Calculated properties

According to DFT-r2SCAN, Nb (P63/mmc) has a Nb 4d PDOS at EF (states/eV/Nb atom) of 0.55.
According to DFT-r2SCAN, Ir2CrScSb2 (Pmn21) has a Sc 3d PDOS at EF (states/eV/Sc atom) of 0.68, a Cr 3d PDOS at EF (states/eV/Cr atom) of 1.02, an Ir 5d PDOS at EF (states/eV/Ir atom) of 0.37, a Sb 5s PDOS at EF (states/eV/Sb atom) of 0.028 and a Sb 5p PDOS at EF (states/eV/Sb atom) of 0.45.
According to DFT-r2SCAN, Co2FeTi3 (P4/mmm) has a Ti 3d PDOS at EF (states/eV/Ti atom) of 0.52, a Fe 3d PDOS at EF (states/eV/Fe atom) of 0.31 and a Co 3d PDOS at EF (states/eV/Co atom) of 0.19.
According to DFT-r2SCAN, Sn2Rh4Mg (R-3m) has a Rh 4d PDOS at EF (states/eV/Rh atom) of 0.48, a Sn 5s PDOS at EF (states/eV/Sn atom) of 0.043 and a Sn 5p PDOS at EF (states/eV/Sn atom) of 0.18.